Computed values

Compound	System	Theory	Remark	Result
H/Si(110) at a coverage of one H on every top-layer Si atom	etch step (*Si)(*SiH)2SiH + HCl(g) → (*Si)(*SiH)2SiCl + H2(g) (HCl replacing H), 1.25 nm² cell	transition-state theory on HSE06-D3(BJ)//r²SCAN+rVV10	r2SCAN+rVV10 missed its lab check on barriers	log10 of the rate of crossing the barrier in s⁻¹ (from the gas at 1 Torr, per free site, 25 °C) -18.2; log10 of the rate of crossing the barrier in s⁻¹ (from the gas at 1 Torr, per free site, 250 °C) -8.9; log10 of the rate of crossing the barrier in s⁻¹ (from the gas at 1 Torr, per free site, 600 °C) -3.8; log10 of the rate constant of crossing the barrier in s⁻¹ (from the adsorbed state, 25 °C) -11.8; log10 of the rate constant of crossing the barrier in s⁻¹ (from the adsorbed state, 250 °C) -1.6
hydroxylated (101) surface of α-cristobalite SiO2, 4.9 OH nm⁻², all single silanols	reaction O-Ru(C5H5)(CO)2* + H2O → O-Ru(OH)(CO)2* + CpH (co-reactant's ligand exchange; following O-H* + RuCpEt(CO)2 → O-Ru(C5H5)(CO)2* + C2H6; the grafted Ru is bonded to one O of the surface), 1.63 nm² cell	transition-state theory on ωB97M-V//r²SCAN+rVV10	r2SCAN+rVV10 missed its lab check on barriers; the products lie above the transition state	log10 of the rate of crossing the barrier in s⁻¹ (from the gas at 1 Torr, per free site, 100 °C) -18.4; log10 of the rate of crossing the barrier in s⁻¹ (from the gas at 1 Torr, per free site, 200 °C) -14.1; log10 of the rate of crossing the barrier in s⁻¹ (from the gas at 1 Torr, per free site, 300 °C) -11.3; log10 of the rate of crossing the barrier in s⁻¹ (from the gas at 1 Torr, per free site, 400 °C) -9.3; log10 of the rate constant of crossing the barrier in s⁻¹ (from the adsorbed state, 100 °C) -14.9; log10 of the rate constant of crossing the barrier in s⁻¹ (from the adsorbed state, 200 °C) -9.0